Simulation summary

Crystal	Space group	Case	Theory	Remark	Result
InAl2B2As5	R3m	(11-20) surface, 5.7 Å film	HISS	-	theoretical minimum direct band gap 1.117 eV
In2ScY2	No. 127	(1 0 0)-oriented surface, film thickness 3.9 Å	HSE06	-	WF 3.10 eV
NiPtCoFe	No. 119	(1 0 0)-oriented surface, film thickness 5.5 Å	r²SCAN+rVV10	-	theoretical bandgap 0.00 eV
Mg2Zr3Pd3	P63/mcm	neutral Zr-on-Mg antisite, 32-atom cell, from the pure elements	SG4	doubtful: it includes the strain energy of another functional's geometry	formation energy 0.61 eV
Sr2NiCuSb2	P-6m2	neutral Ni vacancy, 24-atom cell	r²SCAN	doubtful	density of states within about 0.4 eV of the Fermi energy 0.429 states/eV per atom
ScBi2YO6	No. 1	-	PBEsol	-	threshold energy for strong absorption (10 per micrometer) 3.042 eV; reflectivity R(λ = 589 nm) 20.42 %; index of refraction at 589 nm 2.649; extinction coefficient k at 589 nm 0.000; index of refraction at 193 nm 2.090; extinction coefficient k at 193 nm 1.888
PtZrHfTe6	No. 156	neutral Te vacancy (site 4 of 6), supercell of 36 atoms	optB88-vdW	-	density of states within about 0.4 eV of the Fermi energy 0.334 states/eV per atom
C54 Al2Ru	-	Nb substitutional on Ru, 1-in-8 replacement	r²SCAN+rVV10	doubtful: the moment doesn't fit the electron count, so bands are partly filled on this k-mesh	theoretical ε(lowest unoccupied) − ε(highest occupied) 0.000 eV
Pd3Ge	No. 62	-	vdW-DF-cx	doubtful: it includes the strain energy of another functional's geometry	formation energy from the elements -0.44 eV per atom
Sr2PdAuZn2	Pmc21	-	PBEsol	-	density of states within about 0.4 eV of the Fermi energy 0.504 states/eV per atom; highest Gamma-point phonon wavenumber of the calculated cell 159.3 cm⁻¹; mixing enthalpy with respect to Pnma SrPdZn and Pnma SrAuZn 2.210 meV/atom
Hf3Zr2S8Te2	P-3m1	neutral S-on-Te antisite, 45-atom cell	r²SCAN+D3(BJ)	-	density of states within about 0.4 eV of the Fermi energy 0.191 states/eV per atom
AgAuTi4	No. 123	-	PBEsol	-	volume 16.6 Å³ per atom
SrBeSbH	P3m1	(11-20) surface, 4.2 Å film	LDA	-	theoretical bandgap 1.35 eV
tetragonal Mo5Si3	I4/mcm	Sb substituting for Si (next to 8 Mo and 2 Si), 1 in 18	r²SCAN-L	-	density of states within about 0.4 eV of the Fermi energy 0.675 states/eV per atom
Ru2WTa3	No. 123	-	PBEsol	-	density of states within about 0.4 eV of the Fermi energy 0.741 states/eV per atom
Y2Au2SiGe	Cm	-	PET-OMAD-S (machine-learned potential)	-	Hill-averaged shear modulus GH 47.38 GPa; Young's modulus E in the Hill approximation 122.5 GPa; highest Gamma-point phonon wavenumber of the calculated cell 320.4 cm⁻¹; mixing enthalpy with respect to P63mc YAuSi and P63mc YAuGe 2.303 meV/atom; Poisson's ratio (Hill) 0.292; speed of sound (longitudinal, polycrystalline) 4.165 km s⁻¹
WCrTa2N2	No. 99	-	PBEsol	-	K0 336 GPa
Ba4InGa3Bi4	P3m1	-	PBEsol	doubtful: the gap is so narrow that the bands may be inverted	conduction-band effective mass 0.38 mₑ
NiTa3	No. 223	-	r²SCAN	-	density of states within about 0.4 eV of the Fermi energy 0.968 states/eV per atom
AlPt2MgBa	No. 119	Fe substitutional on Pt, 1-in-10 replacement	r²SCAN	-	density of states within about 0.4 eV of the Fermi energy 0.459 states/eV per atom; spin polarization around the Fermi energy -4.13 %; total spin moment ms of the cell 2.78 μ_B; highest spin magnetic moment among all atomic sites 2.957 μ_B
CuAgBa2O4	No. 123	-	PBEsol	-	C33 143.0 GPa; C44 43.87 GPa; Poisson's ratio (Hill) 0.279; speed of sound (longitudinal, polycrystalline) 5.070 km s⁻¹; polycrystalline shear wave velocity 2.807 km s⁻¹; elastic-constant Debye temperature TD 373.3 K
NiRb2Sb2	-	(100) thin film, ~7 Å thick, indexed on the ordered crystal's axes, outermost Sb replaced by As	r²SCAN	-	electron affinity χ 1.03 eV
CoMo3	No. 223	-	LDA	-	density of states within about 0.4 eV of the Fermi energy 1.226 states/eV per atom; spin polarization around the Fermi energy -9.55 %; highest spin magnetic moment among all atomic sites 0.654 μ_B
AlIrO4	No. 14	-	mBEEF	-	volume 9.7 Å³ per atom